DFT results

rev-vdW-DF2 gives AlH2(iPr-amd) adsorbed on Cu(111) (iPr-amd: N,N'-diisopropylacetamidinate) (remark: some starts fell apart, so it may be short-lived) a shortest bond from adsorbate Al to surface Cu of 2.44 Å, a shortest bond from adsorbate H to surface Cu of 1.60 Å, a Al-C bond length within the adsorbate of 2.34 Å, a longest C-C bond length within the adsorbate of 1.53 Å, a longest Al-N bond length within the adsorbate of 1.93 Å and a longest C-N bond length within the adsorbate of 1.46 Å.